crystal & system & method & remark & effective coordination number in cation layer 7, counted from the positively polarized surface & effective coordination number in cation layer 8, counted from the positively polarized surface & effective coordination number in cation layer 9, counted from the positively polarized surface & effective coordination number in cation layer 10, counted from the positively polarized surface \\
\hline
substrate-free HfO2 film with a thickness of 10 cation layers, cut parallel to the (111) plane of the polar Pca21 crystal & polar along c, each face carrying 4 H2O per 45 Å² cell, with 1 H⁺ fewer on the positive face and 1 more on the negative face & r2SCAN+rVV10 & not checked against measurements & 6.8 & 6.8 & 6.8 & 6.7 \\